Calculated properties

Task: estimate the rev-vdW-DF2 result for HCHO adsorbed on Ir(111) precovered with 2.9 PF3 per nm² (1.03 nm² cell).
Answer: Bader net charge Q_ads -0.45 e, ΔWF on adsorption -0.17 eV and highest unscaled harmonic adsorbate frequency ω_max 2997 cm⁻¹

Task: estimate the rev-vdW-DF2 result for Rh(cyclo[CH₂CH₂CHCHCH₂CHCHCH])(C2H5C5H4) adsorbed on Rh(100) (remark: a bond is so stretched that an adsorbate may be little more than its pieces).
Answer: Bader net charge Q_ads -0.30 e, work function change upon adsorption at one adsorbate per 1.82 nm² -1.11 eV and highest unscaled harmonic adsorbate frequency ω_max 3082 cm⁻¹

Task: estimate the rev-vdW-DF2 result for Al(C₂H₅)₃ on Al/Sc-terminated Al₃Sc(111) with preadsorbed acac (2.5 nm⁻²) (2.03 nm² cell, acac: acetylacetonate).
Answer: Bader net charge Q_ads -0.27 e, ΔWF on adsorption 0.04 eV and highest unscaled harmonic adsorbate frequency ω_max 2991 cm⁻¹

Task: estimate the r2SCAN+rVV10 result for SF₆ on GaN(0001) terminated by a 3:1 mix of OH and H₂O on the top Ga atoms (coverage 0.95 × 10¹⁴ cm⁻², molecular state) (remark: the slab has an unscreened polarization field; the surface is metastable, as it has a lower form).
Answer: sum of the net atomic Bader charges over the adsorbate -0.02 e and shift in the local vacuum level above the surface upon adsorption -0.04 eV

Task: estimate the rev-vdW-DF2 result for SiH₄(ads) on Si-terminated t-WSi₂(112) (W precoverage = 18.5 nm⁻²) (lateral cell area: 1.24 nm²) (remark: an adsorbed state may be short-lived; it may split as it lands; the layer is metastable).
Answer: Bader net charge Q_ads -0.59 e, ΔWF on adsorption 0.14 eV and highest unscaled harmonic adsorbate frequency ω_max 2118 cm⁻¹

Q: What does rev-vdW-DF2 give for bromine adatom on Si-terminated Mo₃Si(110) bearing 20.7 preadsorbed Si atoms per square nanometre (lateral cell area: 1.35 nm²) (remark: the surface itself rearranges; the layer rearranges into a lower form than its reference; an adsorbed state may be short-lived; the layer is metastable)?
A: The Bader net charge Q_ads is -0.63 e, the ΔWF on adsorption is 0.21 eV and the highest unscaled harmonic adsorbate frequency ω_max is 184 cm⁻¹.

Q: What does rev-vdW-DF2 give for CH₂CH₂I on CO/Ru(0001) at a precoverage of 9.8 CO/nm² (lateral cell area: 1.02 nm²) (remark: an adsorbed state may be short-lived)?
A: The Bader net charge Q_ads is 0.15 e, the ΔWF on adsorption is -0.79 eV and the highest unscaled harmonic adsorbate frequency ω_max is 3075 cm⁻¹.

Task: estimate the rev-vdW-DF2 result for CH adsorbed on Ni/Si-terminated NiSi(111) precovered with 13.0 O per nm² (1.16 nm² cell) (remark: the surface itself rearranges; the layer rearranges into a lower form than its reference; the layer has a lower arrangement that the search missed; may include a further rebuilding of the surface).
Answer: Bader net charge Q_ads -1.63 e, ΔWF on adsorption -0.11 eV and highest unscaled harmonic adsorbate frequency ω_max 2985 cm⁻¹

Task: estimate the r2SCAN+rVV10 result for BCl₃ on the 2×1 reconstructed Si(100) surface terminated by one Br per dimer atom (coverage 0.85 × 10¹⁴ cm⁻², molecular state).
Answer: sum of the net atomic Bader charges over the adsorbate -0.01 e and shift in the local vacuum level above the surface upon adsorption 0.05 eV

Task: estimate the rev-vdW-DF2 result for RuCl₂(CO)₃* on CsCl-structured RuSi(110), Ru/Si-terminated, precovered with 14.4 Si nm⁻² (lateral cell area: 0.97 nm²) (remark: the surface itself rearranges).
Answer: Bader net charge Q_ads -0.72 e, ΔWF on adsorption 0.70 eV and highest unscaled harmonic adsorbate frequency ω_max 2075 cm⁻¹

Q: What does rev-vdW-DF2 give for SiCl₄/Si-terminated TaSi₂(10-12) with an I precoverage of 6.5 nm⁻² (lateral cell area: 1.53 nm²) (remark: the surface itself rearranges; an adsorbed state may be short-lived; the search may have missed a lower arrangement of the layer)?
A: The Bader net charge Q_ads is -0.03 e, the ΔWF on adsorption is -0.07 eV and the highest unscaled harmonic adsorbate frequency ω_max is 594 cm⁻¹.

Task: estimate the rev-vdW-DF2 result for H2O adsorbed on Mo(321) precovered with 6.3 I per nm² (1.11 nm² cell).
Answer: Bader net charge Q_ads -0.01 e, ΔWF on adsorption -0.15 eV and highest unscaled harmonic adsorbate frequency ω_max 3584 cm⁻¹

Task: estimate the r2SCAN+rVV10 result for N₂H₄ adsorbed on the clean Pd(111) surface (coverage 0.95 × 10¹⁴ cm⁻², molecular state).
Answer: sum of the net atomic Bader charges over the adsorbate 0.26 e and adsorbate-induced work-function shift, Δφ -0.64 eV

Task: estimate the rev-vdW-DF2 result for SiBrI2 adsorbed on Mo/Si-terminated tetragonal MoSi2(110) (remark: some starts fell apart, so it may be short-lived).
Answer: Bader net charge Q_ads -0.49 e, work function change upon adsorption at one adsorbate per 1.25 nm² 0.40 eV and highest unscaled harmonic adsorbate frequency ω_max 414 cm⁻¹

Q: What does r2SCAN+rVV10 give for SF₆ adsorbed on α-cristobalite SiO₂(101) with 4.9 F per nm² (coverage 0.61 × 10¹⁴ cm⁻², molecular state)?
A: The sum of the net atomic Bader charges over the adsorbate is -0.01 e and the shift in the local vacuum level above the surface upon adsorption is -0.09 eV.

Task: estimate the rev-vdW-DF2 result for Ru(acac)(CO)2 adsorbed on Al/Ru-terminated RuAl(110) (acac: acetylacetonate).
Answer: Bader net charge Q_ads -1.32 e, work function change upon adsorption at one adsorbate per 1.77 nm² 0.04 eV and highest unscaled harmonic adsorbate frequency ω_max 3047 cm⁻¹

Q: What does rev-vdW-DF2 give for Si(CH3)2(N(C(CH3)(NCH(CH3)2))(CH(CH3)2)) adsorbed on Co(0001)?
A: The Bader net charge Q_ads is -0.02 e, the work function change upon adsorption at one adsorbate per 1.33 nm² is -1.50 eV and the highest unscaled harmonic adsorbate frequency ω_max is 3091 cm⁻¹.

Q: What does r2SCAN+rVV10 give for C₂H₆ adsorption on chlorinated monoclinic HfO₂(-111) bearing 2.3 μ1-Cl and 6.9 μ2-Cl per nm² (coverage 0.76 × 10¹⁴ cm⁻², molecular state)?
A: The sum of the net atomic Bader charges over the adsorbate is 0.00 e and the shift in the local vacuum level above the surface upon adsorption is -0.06 eV.

Q: What does r2SCAN+rVV10 give for CoCp2 adsorbed on bare bixbyite In2O3(111) (coverage 0.56 × 10¹⁴ cm⁻², molecular state) (remark: a self-trapped state could be lower; the gap nearly closes, so it's sensitive to the cell and method)?
A: The sum of the net atomic Bader charges over the adsorbate is 0.86 e, the shift in the local vacuum level above the surface upon adsorption is -2.40 eV and the adsorbate spin magnetic moment from Hirshfeld partitioning (absolute value) is 0.00 μB.

Q: What does rev-vdW-DF2 give for AlH(CH3) adsorbed on Al-terminated γ-TiAl(110) precovered with 7.3 Br per nm² (1.37 nm² cell) (remark: the surface itself rearranges; the layer rearranges into a lower form than its reference; an adsorbed state may be short-lived; the layer has a lower arrangement that the search missed; may include a further rebuilding of the surface)?
A: The Bader net charge Q_ads is -0.16 e, the ΔWF on adsorption is 0.12 eV and the highest unscaled harmonic adsorbate frequency ω_max is 3037 cm⁻¹.

Q: What does rev-vdW-DF2 give for C2 adsorbate on NiAl(100), Al-terminated?
A: The Bader net charge Q_ads is -2.64 e, the work function change upon adsorption at one adsorbate per 1.0 nm² is 0.25 eV and the highest unscaled harmonic adsorbate frequency ω_max is 1247 cm⁻¹.

Task: estimate the r2SCAN+rVV10 result for W(CO)₆ adsorbed on the clean Pt(111) surface (coverage 0.94 × 10¹⁴ cm⁻², molecular state) (remark: the program warned about an electronic state; at best metastable, as a reacted form is lower in r2SCAN+rVV10).
Answer: sum of the net atomic Bader charges over the adsorbate 0.13 e and adsorbate-induced work-function shift, Δφ -0.15 eV

Q: What does rev-vdW-DF2 give for cyclo[CH(SiCl₂)CHCHCHCH](ads) on Ti₅Si₃(0001), Si/Ti-terminated (remark: the program warned about an electronic state; some starts fell apart, so it may be short-lived)?
A: The Bader net charge Q_ads is -1.91 e, the work function change upon adsorption at one adsorbate per 1.44 nm² is -0.28 eV and the highest unscaled harmonic adsorbate frequency ω_max is 3120 cm⁻¹.

Q: What does r2SCAN+rVV10 give for SiMe4 adsorbed on bare GaAs(110) (coverage 0.74 × 10¹⁴ cm⁻², molecular state)?
A: The sum of the net atomic Bader charges over the adsorbate is -0.02 e and the shift in the local vacuum level above the surface upon adsorption is -0.29 eV.